Calculated properties

NiAl (CsCl prototype), Σ3 (112)[1-10] symmetric tilt grain boundary, Ag on Ni site, one solute atom per 0.80 nm² by PBEsol (remark: not checked against measurements) -> min E_seg vs. substitutional solute in bulk NiAl (E_seg < 0: segregation favored) -0.32 eV